Calculated properties

r2SCAN+D3(BJ) gives a two-dimensional (2D) nanosheet of HfS2Te2Zr in P2/m (3-layer-thick film) a mean nearest-neighbour (NN) spacing of 2.654 Å, an out-of-plane distance between the outermost atoms of 16.76 Å and a mean spacing of neighbouring layers of 6.497 Å.
r²SCAN gives the (11-20) surface plane of Rh-Ni-Ga compound Rh3NiGa2 in P-3m1 (8.4 Å slab) a mean nearest-neighbour (NN) spacing of 2.522 Å, a film thickness (nucleus to nucleus) of 6.460 Å and a shortest interatomic contact of 2.501 Å.
r²SCAN predicts that the (010) surface plane of ruthenium iridium oxide (RuIrO4) in Cmmm (6.3 Å slab) has a mean nearest-neighbour (NN) spacing of 1.940 Å, a film thickness (nucleus to nucleus) of 5.743 Å and a shortest interatomic contact of 1.875 Å.
HSE predicts that the (101) surface plane of lanthanum gold oxide (LaAuO) in P4/nmm (14.1 Å slab) has a mean nearest-neighbour (NN) spacing of 2.542 Å, a film thickness (nucleus to nucleus) of 12.52 Å and a shortest interatomic contact of 2.307 Å.
r²SCAN predicts that the (311) surface plane of iridium silicide (Ir2Si) in Fm-3m (11.8 Å slab) has a mean nearest-neighbour (NN) spacing of 2.386 Å, a film thickness (nucleus to nucleus) of 10.66 Å and a shortest interatomic contact of 2.334 Å.
HSE predicts that the (010) surface of LuSeO3F in P21/m (3.4 Å film) has a mean nearest-neighbour (NN) spacing of 1.857 Å, a film thickness (nucleus to nucleus) of 2.480 Å and a shortest interatomic contact of 1.697 Å.
r²SCAN predicts that the (110) surface plane of Rh-Al compound Rh8Al in I4/mmm (17.0 Å slab) has a mean nearest-neighbour (NN) spacing of 2.643 Å, a film thickness (nucleus to nucleus) of 15.03 Å and a shortest interatomic contact of 2.598 Å.
r²SCAN predicts that the (11-20) surface plane of Pt-Pd-Zn compound Pt3Pd2Zn4 in P-3m1 (6.4 Å slab) has a mean nearest-neighbour (NN) spacing of 2.556 Å, a film thickness (nucleus to nucleus) of 4.501 Å and a shortest interatomic contact of 2.518 Å.
r²SCAN predicts that the (100) surface plane of tungsten silicide (WSi) in P4/nmm (11.0 Å slab) has a mean nearest-neighbour (NN) spacing of 2.548 Å, a film thickness (nucleus to nucleus) of 9.551 Å and a shortest interatomic contact of 2.490 Å.
HSE gives the (11-20) surface plane of Cs-Cu-Bi compound Cs5CuBi2 in R-3m (9.7 Å slab) a mean nearest-neighbour (NN) spacing of 3.269 Å, a film thickness (nucleus to nucleus) of 7.510 Å and a shortest interatomic contact of 2.598 Å.
r²SCAN predicts that the (100) surface plane of Ti-Co compound Ti2Co in I4/mcm (5.8 Å slab) has a mean nearest-neighbour (NN) spacing of 2.378 Å, a film thickness (nucleus to nucleus) of 4.491 Å and a shortest interatomic contact of 2.308 Å.
HSE06+D3 gives a sheet of Li2PdBr6 in P-31m (1 layer) a mean nearest-neighbour (NN) spacing of 2.518 Å, an out-of-plane distance between the outermost atoms of 2.885 Å and a lattice parameter a of 6.528 Å.
r²SCAN gives the (100) surface of ZrTiTe3 in P21/m (13.5 Å film) a mean nearest-neighbour (NN) spacing of 2.780 Å, a film thickness (nucleus to nucleus) of 13.99 Å and a shortest interatomic contact of 2.659 Å.
GGA-PBEsol predicts that the (110) surface plane of Y-Ru-Ni compound Y2RuNi in P4/mmm (4.7 Å slab) has a mean nearest-neighbour (NN) spacing of 2.645 Å, a film thickness (nucleus to nucleus) of 2.567 Å and a shortest interatomic contact of 2.631 Å.
r2SCAN+D3(BJ) gives a sheet of NbS2 in R3m (2 layers) a mean nearest-neighbour (NN) spacing of 2.474 Å, an out-of-plane distance between the outermost atoms of 8.932 Å and a mean spacing of neighbouring layers of 5.878 Å.
r²SCAN gives rocksalt NTh(001) in Fm-3m (12.8 Å slab) a mean nearest-neighbour (NN) spacing of 2.510 Å, a film thickness (nucleus to nucleus) of 10.25 Å and a shortest interatomic contact of 2.432 Å.